* bare monoclinic HfO2(-111), one impact of a neutral 25 eV Ar atom, incident along the normal, aimed at a point 0.1 Å from the middle of the widest gap between the top atoms, on a line that passes 0.30 Å from O 2.0 Å below the top and 1.78 Å from Hf 1.5 Å below the top, slab at 0 K, depths below the host's highest atom, negative above it: r2SCAN molecular dynamics (remark: one trajectory, not a mean) E$_{kin}$,slab(t = 1.2 fs) 0.00 eV, E$_{kin}$,slab(t = 7.1 fs) 0.00 eV, E$_{kin}$,slab(t = 13 fs) 0.00 eV, E$_{kin}$,slab(t = 19 fs) 0.05 eV, E$_{kin}$,slab(t = 25.4 fs) 0.45 eV, E$_{kin}$,slab(t = 33.2 fs) 4.12 eV
* [WO$_{2}$Cl$_{2}$(H$_{2}$O)$_{2}$] dissolved in water, distorted octahedral, S = 0: B3LYP-D4/C-PCM with no outer waters distance from the most positive H to its bonded O atom 0.972 angstrom, ZPE 152.5 kJ/mol, CN(W) 6
* Cu2O(100) with 5.6 bridging OH per nm² (a model of copper's native oxide), reaction [C2H5O]* + Hf(NMe2)4 → NMe2* + [C2H5O]Hf(NMe2)3 (Hf(NMe2)4 = tetrakis(dimethylamido)hafnium) at a full inhibitor layer of ethanol (bound by EtOH + OH* → C2H5O* + H2O; 5.6 per nm²), less one molecule per cell,, 1.43 nm² cell: HSE06-D3(BJ)//r2SCAN+rVV10 (remark: not checked against measurements; from a constrained structure, not a true saddle) apparent barrier (transition state vs. separated reactants) 2.16 eV, E$_{TS}$ − E$_{IS}$, with the adsorbed state as initial state (IS) 2.89 eV
* otherwise clean GaAs(110) surface, reaction H2(g) + CH3* → H* + CH4(g) (exchange with a surface group; the molecule's H atom bonds to the surface group's C atom, and the rest of the molecule stays on the surface) at a surface Ga atom, next to an H-covered As atom, in-plane cell area 1.35 nm²: rev-vdW-DF2//r2SCAN+rVV10 (remark: not checked against measurements) surface reaction barrier from the adsorbed reactant, E$_{act}$ 1.37 eV, apparent activation energy (TS relative to the separated reactants) 1.31 eV, reverse reaction barrier relative to the adsorbed product state 1.50 eV, maximum uphill energy along the full pathway through desorption, from any state to any later one 1.37 eV
* hydroxylated ZrO$_{2}$($\bar{1}$11) in the monoclinic phase, with 4.5 bridging OH/nm², reaction O-H* + Hf(NMe2)4 → O-Hf(NMe2)3* + HNMe2 (Hf(NMe2)4 = tetrakis(dimethylamido)hafnium), 1.33 nm² supercell: rev-vdW-DF2//r2SCAN+rVV10 (remark: r2SCAN+rVV10 missed its lab check on barriers) apparent barrier (transition state vs. separated reactants) -1.88 eV
* SiO$_{2}$ on Si$_{0.75}$Ge$_{0.25}$(110) biaxially strained to the Si lattice constant, Si atom (bonded to 1 O at 1.65 Å, 2 Si at 2.34 to 2.38 Å and 1 Ge at 2.41 Å; 1.0 Å into the Si0.75Ge0.25 from the interface) in a stack: PBEsol ΔSCF on HSE06 geometries (remark: atoms' shifts narrowly missed their lab check; one small model of the interface; the frozen core made Si's shifts 12% too large in test molecules) ΔBE(Si 2p) vs. the Si$_{0.75}$Ge$_{0.25}$ interior mean 0.74 eV, initial-state contribution to the Si 2p core-level shift relative to the mean line inside the Si$_{0.75}$Ge$_{0.25}$ 0.40 eV, final-state contribution to the Si 2p core-level shift relative to the mean line inside the Si$_{0.75}$Ge$_{0.25}$ 0.34 eV
* the gas-phase dissociative electron attachment e⁻ + MoCl4I → MoCl4⁻ + I: B2GP-PLYP-D3(BJ)//ωB97X-D3(BJ) (remark: not checked against measurements) 0 K thermochemical threshold energy -1.68 eV
* Br$_{2}$(a) → 2 Br(a) step on an Al$_{3}$Ti(110) slab with Al termination: r2SCAN+rVV10//rev-vdW-DF2 (remark: the same calculation in rev-vdW-DF2 missed its lab check; no saddle, as the path falls straight to the products; a reactant or product has no intact minimum) apparent barrier along the proposed path, referenced to the gas-phase reactant -1.84 eV
* pristine surface of amorphous InGaZnO$_{4}$, Si atom (in C3H9Si; bonded to 3 C, and to O of the surface) of reacted SiMe3Cl (split into C3H9Si (on O) and Cl (on Zn)), coverage 0.86 × 10¹⁴ cm⁻²: r2SCAN ΔSCF on r2SCAN+rVV10 geometries (remark: not checked against measurements; one small patch, and a learned potential made the glass; other products may be lower) Si 2p3/2 binding energy minus that of Si bonded to 3 C and one Cl in Si(CH3)3Cl gas 0.03 eV, initial-state part of the Si 2p3/2 shift (relative to Si bonded to 3 C and Cl in gaseous SiMe3Cl) 0.92 eV, final-state (screening) part of the Si 2p3/2 shift (relative to Si bonded to 3 C and Cl in gaseous SiMe3Cl) -0.89 eV
* antipolar orthorhombic (Pbca) HfO2 with V on 6.25% of the cation sites and N on 3.12% of the anion sites, stress-free, one quasi-random Hf30V2O62N2 cell: HSE06 on r2SCAN+rVV10 geometries (remark: not checked against measurements) calculated band gap E$_{g}$ (counting any defect levels) 3.85 eV
* isolated system of one neutral aluminum atom and one neutral mercury atom, spin-polarized (unrestricted), lowest state found: scalar-relativistic r2SCAN net number of unpaired electrons at 2 Å 1, net number of unpaired electrons at 2.2 Å 1, net number of unpaired electrons at 2.4 Å 1, net number of unpaired electrons at 2.6 Å 1
* alpha-quartz silica (space group P3$_{2}$21, no. 154), pair made of a Zr dopant on a Si site and a Li interstitial, charge +1, atom: O with 1 Si at 1.63 Å, 1 Li at 1.97 Å and 1 Zr at 1.99 Å, 2.0 Å from the defect: HSE06 ΔSCF on r2SCAN geometries (remark: such values missed their lab check) O 1s BE shift vs. pristine crystal 0.43 eV
* clean (001) face of TiSi$_{2}$ in the C54 structure, surface Ti atom (bonded to 8 Si, and to Br of the adsorbate; level with the adsorbate-free surface's top heavy atom) beside intact adsorbed HBr, coverage 0.64 × 10¹⁴ cm⁻²: r2SCAN on r2SCAN+rVV10 geometries (remark: the thin slab distorts; the surface is metastable, as it has a lower form; at best metastable, as a reacted form is lower) atoms-in-molecules (AIM) charge on Ti in the ground state 1.25 e, Bader charge on Ti in the core-hole state, including the charge of the hole 0.84 e
* Cl substituting for Si at the metastable form of the coincidence interface of C54 TiSi2(001) with N-terminated wurtzite AlN(000-1), solute density one per 0.79 nm², 4:9 coincidence cell, 0.1° rotation, AlN strained by 2.5% and 1.9%, cell setting with a shortest and c longest: r²SCAN (remark: this method missed its lab check; an idealized interface, with no sites tried inside the AlN; the clean interface may be only metastable; the conductor would break within itself first; includes a transfer of charge that parted faces wouldn't have) free-surface minus interface segregation energy per solute atom (Rice-Wang, negative = embrittling), with the solute on the AlN fracture surface 0.35 eV, change in ideal work of separation per unit area on solute segregation, solute remaining on the AlN surface 0.07 J m⁻²
* crystalline InGaZnO$_{4}$ (R3m) at a substitutional La doping level of 3.1×10²¹/cm³ (Zn-site fraction 25%), periodically doped crystal, Ga and Zn segregated by layer, neutral dopants, cell held at the pristine r2SCAN size and shape, no spin-orbit interaction: LAK on r2SCAN geometries (remark: the same calculation in HSE06 missed its lab check) electron optical mass 0.667 m0, unscreened plasma energy ħω_p 2.52 eV
* ZrSi (zirconium monosilicide) (space group Cmcm, no. 63), off-center Cl on the Si site: PBEsol + defect scattering theory (remark: not checked against measurements) orientationally averaged specific residual resistivity (dilute limit) 27.4 μΩ cm per at.%
* Σ11 (332)[1-10] symmetric tilt grain boundary in CsCl-type RuAl: RPBE (remark: not checked against measurements) work of separation (W$_{sep}$) 3.75 J m⁻²
* a-InGaZnO (In:Ga:Zn = 1:1:2), Zn atom (bonded to 4 O; 2.61 Å from the defect) at an O vacancy (charge 0; the missing O was bonded to 1 In, 1 Ga and 2 Zn; nearest metals Zn at 1.8 Å, Ga at 2.1 Å, In at 2.5 Å, Zn at 2.6 Å and Zn at 2.9 Å): r²SCAN (remark: not checked against measurements; a learned potential made the glass; with the core hole its sign may differ) Zn 1s BE shift (initial state only) vs. mean Zn BE of the defect-free film 0.30 eV, initial-state Zn 1s core-level binding energy shift relative to the same atom in the defect-free structure 0.67 eV
* MoOBr$_{3}$(ads) → MoOBr$_{2}$(ads) + Br(ads) on tetragonal MoSi$_{2}$(110) (Mo/Si termination): rev-vdW-DF2 Mo-Br bond length in the transition state (breaking bond) 3.59 angstrom, TS imaginary mode frequency with a frozen slab (absolute value) 21 cm-1, q$_{ads}$(TS), net Bader charge -1.33 e, ZPE(TS) − ZPE(reactant state) -0.01 eV
* gas-phase dissociative ionization e⁻ + InMe(nBu) → In(nBu) + CH3⁺ + 2 e⁻: r2SCAN-D4//ωB97X-D3(BJ) (remark: not checked against measurements) 0 K thermochemical threshold energy 11.29 eV
* arsenic on the indium site near the Al$_{2}$O$_{3}$/InAs(001) interface (In-terminated InAs), 6.8 Å into the InAs from interface 1, the upper cation-terminated (001) face of InAs against Al2O3, at a site bonded to 4 As: HSE (remark: one site in one model; one charge is only metastable; this method missed its lab check) defect transition level above the valence band of InAs for charge +1 → 0, without lattice relaxation after the transition 0.68 eV, reorganization energy in the final charge state, q = +1 → 0 0.16 eV, defect transition level above the valence band of InAs for charge 0 → +1, without lattice relaxation after the transition 0.36 eV, reorganization energy in the final charge state, q = 0 → +1 0.17 eV, 1D configuration coordinate offset ΔQ, charge states +1/0 2.8 amu^½ Å
* the reaction CHOH* → CH* + OH* on Si-terminated TaSi2(10-12): r2SCAN+rVV10//rev-vdW-DF2 (remark: not checked against measurements; the surface itself rearranges) ΔE of reaction with adsorbates at infinite separation -1.99 eV
* Si(001)-(2×1):H with rebonded SB steps, reaction Cl(g) + H* → HCl(g) (abstraction by a radical) at a surface Si atom that is rebonded to a step, 4.73 nm² surface cell: HSE06-D3(BJ)//r2SCAN+rVV10 (remark: not checked against measurements; the path is probably at a poor site) net reaction energy including product desorption, from separated reactants to separated products -1.10 eV, energy of the adsorbed products relative to the separated reactants, before desorption -1.36 eV, desorption energy E$_{des}$ (gaseous product) 0.26 eV
* a-InGaZnO (In:Ga:Zn = 5:1:3), In atom (bonded to 5 O and 1 H; to 5 O without the defect; 1.93 Å from the defect) at an O vacancy holding one H (charge +1; as H on metal; the missing O was bonded to 3 In and 1 Zn; nearest metals Zn at 1.6 Å, In at 2.1 Å, In at 2.6 Å, Zn at 3.0 Å and In at 3.0 Å): LAK on r2SCAN geometries (remark: such values missed their lab check, which had only other elements; a learned potential made the glass) ¹¹⁵In C_Q 126 MHz
* MoF$_{3}$Cl + Cl⁺ + 2e⁻ channel in the electron ionization of gas-phase MoF$_{3}$Cl$_{2}$: PBE0-D3(BJ)//ωB97X-D3(BJ) (remark: not checked against measurements) 0 K thermochemical threshold energy 15.42 eV
* gaseous S(OH)2⁻, doublet, anion of: dihydroxosulfur: ωB97X-D3(BJ) (remark: the ion is at best metastable) S–O distance (center to ligand) 1.880 angstrom, θ(O–S–O) 157 °
* gaseous MoCl(OH), name: chloro(hydroxo)molybdenum: ωB97M-V//ωB97X-D3(BJ) weight of Mo-centered 4d orbitals in the vertical-ionization hole orbital 51 %, weight of Mo-centered 5s orbitals in the vertical-ionization hole orbital 26 %, weight of O-centered 2p orbitals in the vertical-ionization hole orbital 10 %, weight of Cl-centered 3p orbitals in the vertical-ionization hole orbital 6 %, share of the vertical-ionization hole orbital not accounted for by the isolated atoms' occupied shells 6 %, root-mean-square radius of the orbital emptied on vertical ionisation 1.6 angstrom
* gas-phase reaction CrBr2 → CrBr + Br: a collision-limit estimate on PBE0-D3(BJ) (remark: not checked against measurements) log10 of an upper bound on the high-pressure rate constant in s⁻¹ at 200 °C -17.7, log10 of an upper bound on the high-pressure rate constant in s⁻¹ at 300 °C -11.9, log10 of an upper bound on the high-pressure rate constant in s⁻¹ at 400 °C -7.8
* HfO$_{2}$:Y,Ce (P21/c monoclinic), Y on 6.25% and Ce on 3.12% of cation sites, compensating vacancies on 1.56% of O sites, zero pressure, one Hf$_{29}$Y$_{2}$CeO$_{63}$ SQS: r2SCAN+rVV10 monoclinic angle β 98.8 °, volume per cation 34.76 Å^3
* the aqueous conversion of [Fe(C2H8N2)(H2O)4]²⁺ (octahedral, quintet, ligand bound by 2 amine N) to [Fe(C2H8N2)(H2O)3]²⁺ (trigonal bipyramidal, quintet, ligand bound by 2 amine N), balanced by liquid water; ligand, in any protonation state: ethylenediamine: LC-ωPBE-D3(BJ)/SMD//B3LYP-D4 with no outer waters (remark: not checked against measurements) ΔG°(25 °C) 11.1 kJ/mol
* bixbyite In2O3 (space group Ia-3), Cu on In's site, charge +1, spin 3/2, on the In site with 6 O at a mean 2.18 Å, about C1 symmetry, nucleus: O with 1 Cu at 2.05 Å and 3 In at 2.17 to 2.22 Å, 2.05 Å from the atom with the most spin: HSE (remark: the ground state is unsure) principal component of A(¹⁷O) with the smallest absolute value -6.24 MHz, principal component of A(¹⁷O) with the second-largest magnitude -6.32 MHz, largest-magnitude principal value of the ¹⁷O hyperfine tensor -34.9 MHz, core contribution to the ¹⁷O Fermi contact term 7.87 MHz
* gas-phase reaction HCOOH → CO2 + H2: r2SCAN-D4//PBE0-D3(BJ) (remark: not checked against measurements) reaction enthalpy at 298 K -19.4 kJ/mol